When a pair made of a tin dopant on an indium site and a hydrogen interstitial defect (Sn(In)–Hᵢ) in CuAu-type In₀.₅Ga₀.₅As (mostly random alloy modeled as a (001) monolayer superlattice of In and Ga, 0 charge state, Cs point symmetry) is calculated with HSE06 at r2SCAN's lattice, the H-Sn bond distance at the defect in the 64-site cell with one k-point is 1.820 angstrom.